When KBe2BO3F2 (R32) is calculated with DFT-PBEsol (remark: without LO-TO splitting), the ω_max(Γ) is 1298 cm⁻¹.

When RhCd2 (P4/mmm) (ε_biax = +0.8% in the (001) plane) is calculated with DFT-PBEsol (remark: without LO-TO splitting), the ω_max(Γ) is 224 cm⁻¹.

We ran PET-OMat-S (machine-learned potential) on La2TiScO6 (P4/mmm) (remark: without LO-TO splitting) and found that its ω_max(Γ) is 707 cm⁻¹.

When rutile (titanium dioxide) (ε_biax = -1.5% in the (100) plane) is calculated with rigid-ion Morse (force field) (remark: without LO-TO splitting), the ω_max(Γ) is 900 cm⁻¹. When unstrained TiO2 (rutile, P42/mnm) is measured, the highest zone-centre phonon is 826 cm⁻¹ (Raman-active B2g mode).